Q: What does r2SCAN+rVV10 give for BaPt (Cmcm)?
A: The width of the hyperbolic range of photon energy is 0.00 eV, the chroma C* is 1, the lightness L* is 72, the redness a* is -1, the yellowness b* is 0.00 and the share of sunlight that a flat surface absorbs is 55 %.